First-principles data

| crystal | case | theory | remark | result |
|---|---|---|---|---|
| cyclo[CCCHCHCHCH]* → CCHCHCHCHC* on Pt(111) | - | r2SCAN+rVV10//rev-vdW-DF2 | the same calculation in rev-vdW-DF2 missed its lab check | reaction barrier measured from the adsorbed reactant 1.31 eV |
| CH$_{3}$CH$_{2}$I* dissociation to CH$_{2}$CH$_{2}$I* and H* on Ir(111) with 1.9 preadsorbed methylcyclopentadienyl groups per nm² | periodic surface cell of 1.61 square nanometres | optB88-vdW//rev-vdW-DF2 | the same calculation in rev-vdW-DF2 missed its lab check on clean surfaces' barriers; further bonds break past the saddle | reaction barrier measured from the adsorbed reactant 0.49 eV; reverse activation barrier from the separately adsorbed products 0.44 eV |
| the reaction TiF4* → TiF3* + F* on Al-terminated γ-TiAl(110) precovered with 8.8 H per nm² | 1.37 nm² cell | optB88-vdW//rev-vdW-DF2 | the same calculation in rev-vdW-DF2 missed its lab check on clean surfaces' barriers | reaction barrier measured from the adsorbed reactant 1.19 eV; transition-state level on the energy profile, with the gas-phase reactant as zero -1.69 eV; TS energy shift, covered minus clean surface, gas-referenced -0.11 eV |
| surface reaction AlH$_{3}$Br* → AlH$_{2}$Br* + H* on aluminum-terminated D023-ZrAl$_{3}$(110) | - | r2SCAN+rVV10//rev-vdW-DF2 | the same calculation in rev-vdW-DF2 missed its lab check | reaction barrier measured from the adsorbed reactant 0.09 eV |
| AlHF$_{2}$* → AlHF* + F* on the Al-terminated NiAl(100) surface | - | rev-vdW-DF2 | this method missed its lab check | reaction barrier measured from the adsorbed reactant 0.47 eV; transition-state level on the energy profile, with the gas-phase reactant as zero -2.04 eV |
| decomposition of surface-bound HCOOH to surface-bound HCOO and H on Ru(0001) with 5.9 coadsorbed CH$_{3}$ per nm² | periodic surface cell of 1.02 square nanometres | r2SCAN+rVV10//rev-vdW-DF2 | the same calculation in rev-vdW-DF2 missed its lab check on clean surfaces' barriers | reaction barrier measured from the adsorbed reactant 0.14 eV; reverse activation barrier from the separately adsorbed products 1.58 eV; TS energy shift, covered minus clean surface, gas-referenced 0.03 eV |
| cleavage of CH3CNC(CH2)CH2* into CH3CNC(CH)CH2* and H* on the Al/Cu-terminated (101) surface of θ-phase CuAl2 | - | r2SCAN+rVV10//rev-vdW-DF2 | the same calculation in rev-vdW-DF2 missed its lab check; the surface itself rearranges | reaction barrier measured from the adsorbed reactant 1.55 eV |
| *C$_{2}$H$_{4}$ → *CH$_{2}$CH + *H on the Si/Ti-terminated Ti$_{5}$Si$_{3}$(0001) facet | - | rev-vdW-DF2 | this method missed its lab check; the program warned about an electronic state | reaction barrier measured from the adsorbed reactant 0.73 eV; transition-state level on the energy profile, with the gas-phase reactant as zero -1.22 eV |